Calculated properties

| formula | space group | theory | remark | energy of formation [eV per atom] | experiment |
|---|---|---|---|---|---|
| Sn₂MoS₃Te₃ | P3m1 | HSE06 | doubtful: it includes the strain energy of another functional's geometry | -0.15 | - |
| Hf₃InB | Pm-3m | r2SCAN+SOC | - | -0.45 | - |
| RhPt | P4/mmm | HSE06 | doubtful: it includes the strain energy of another functional's geometry | 0.00 | - |
| ZnAl2O4 | Imma | r2SCAN | - | -2.77 | ZnAl2O4 (Fd-3m): formation enthalpy = -2071 kJ/mol (298 K) |